First-principles data

Crystal & Space group & Case & Method & Margin from the conduction edge up to the lowest empty d level by G0W0 from r2SCAN [eV] \\
\hline
MgMo2O4 & Fd-3m & start: r²SCAN & spin-polarised G0W0 from r²SCAN & 0.00 \\
CrVO4-III & - & start: r²SCAN & spin-polarised G0W0 from r²SCAN & 0.00 \\
MgMnO3 & R-3 & start: r²SCAN & spin-polarised G0W0 from r²SCAN & 0.00 \\
tetragonal Mg4VO5 & I4/m & start: r²SCAN & spin-polarised G0W0 from r²SCAN & 1.60 \\
trigonal BaCoTeO6 & P312 & start: r²SCAN & spin-polarised G0W0 from r²SCAN & 0.00 \\
SrFeIrO6 & P312 & start: r²SCAN & spin-polarised G0W0 from r²SCAN & 0.00 \\
SrNi4O8 & R-3m & start: r²SCAN & spin-polarised G0W0 from r²SCAN & 0.00 \\
AgCrO4 & P-1 & start: r²SCAN & spin-polarised G0W0 from r²SCAN & 0.00 \\